Calculated properties

crystal	symmetry	theory	density ρ [g/cm³]	⟨dNN⟩ [Å]	lattice parameter a [Å]	length of lattice vector c [Å]	d_avg (N site to first-shell neighbours) [Å]
CsN2	I4/mmm	PBEsol	3.589	1.784	4.549	7.196	1.168